DFT results

overlayer of AlF on Al-terminated Al3Ta(110), cell cross-section 1.4 nm^2 by r²SCAN+rVV10//rev-vdW-DF2 (remark: not checked against measurements; at best metastable in rev-vdW-DF2; lies above a mixture of thinner and denser layers in rev-vdW-DF2) => average chemisorption or physisorption energy per adsorbate at 6.5 per nm², negative if bound -2.27 eV
beta-Ga2O3 (C2/m), O–Si defect pair (O_i–Si_Ga), ground-state configuration in each charge state by DD-r²SCAN (remark: not checked against measurements) => lowest of the three principal elastic dipole components, charge -1, Fermi level pinned to the VBM (positive = lattice dilation) 3.6 eV, middle of the three eigenvalues of the elastic dipole P, charge state q = -1, Fermi level pinned at the VBM, P > 0 for expansion 8.8 eV, largest elastic dipole eigenvalue at charge -1, Fermi energy at the valence-band maximum (positive if the lattice expands) 10.5 eV
a-Si2N2O surface with 1.7 NH2 nm⁻², 3.4 OH nm⁻² and 3.4 NH nm⁻², reaction N-H* + GeH4 → N-GeH3* + H2, 1.18 nm² supercell, gas pressure 10 Pa by transition-state theory on rev-vdW-DF2//r²SCAN+rVV10 (remark: this method missed its lab check on sticking probabilities; its edge-sharing tetrahedra may be unusually reactive; one patch of a glass that a learned potential made; the slab has a lower form; with estimated vibrations) => log₁₀ of the net reaction rate per surface site (s⁻¹) at 150 °C, side reactions ignored -17.2, log₁₀ of the net reaction rate per surface site (s⁻¹) at 250 °C, side reactions ignored -13.8, log₁₀ of the net reaction rate per surface site (s⁻¹) at 350 °C, side reactions ignored -11.4, log₁₀ of the net reaction rate per surface site (s⁻¹) at 450 °C, side reactions ignored -9.7
GePdSc (P-62m), r2SCAN-relaxed structure by r²SCAN + Boltzmann transport with a constant mean free path (remark: this method missed its lab check; the bands' parts of the mean Hall coefficient nearly cancel, so unequal scattering could change even its sign) => single-band carrier concentration at 295 K from the absolute value of the mean R_H 12.1 ×10²² cm⁻³, Hall mobility at 295 K divided by the mean free path in nm 0.353 cm²/(V s)
am-SiO2 with a surface concentration of 4.1 Si-CH3 moieties per nm², F atom (in C5H2F6O2; bonded to C; one of 6 alike) of reacted hexafluoroacetylacetone (enol) (turned into C6H5F6O2 (with CH3 from the slab, on Si)), adsorbate coverage of 0.69 per nm² by HSE06 ΔSCF on r²SCAN+rVV10 geometries (remark: its lab check passed, but had no case like this; one small patch, and a learned potential made the glass; other products may be lower) => F 1s binding energy (referenced to the vacuum level of the adsorbate-free surface, calibrated to one measured line) 693.17 eV
amorphous oxide with a metal composition of In:Ga:Zn = 3:1:1, O atom (bonded to 1 In, 1 Ga and 1 Zn; 3.15 Å from the defect) at an O vacancy holding one H (charge +1; as H on metal; the missing O was bonded to 2 In and 2 Zn; nearest metals Zn at 2.0 Å, In at 2.1 Å, In at 2.4 Å, Zn at 2.6 Å and Zn at 3.1 Å) by LAK on r²SCAN geometries (remark: such values missed their lab check; a learned potential made the glass) => nuclear quadrupole coupling constant C_Q of ¹⁷O 4.14 MHz
bixbyite In2O3 (Ia-3), substitutional Cr impurity at the In site, charge 0, spin 3/2, on the In site with 6 O at a mean 2.18 Å, about S6 symmetry, nucleus: In with 6 O at 2.13 to 2.24 Å, 3.81 Å from the atom with the most spin, mean of 6 alike by DD-PBE0 on HSE06 geometries (remark: the sign means little, as η is near 1) => ¹¹⁵In nuclear quadrupole coupling constant 117 MHz
SiY (Cmcm), Cl interstitial defect by PBEsol + defect scattering theory (remark: not checked against measurements) => Δρ_0,avg/c in the dilute limit 36.3 μΩ cm per at.%